Calculated properties

r²SCAN+rVV10 predicts that CuIn2Al2F15 in P-1 has a V/N of 11.7 Å³/atom. r²SCAN gives Ti<sub>3</sub>Zn<sub>2</sub>O in #213 a V/N of 13.2 Å³/atom.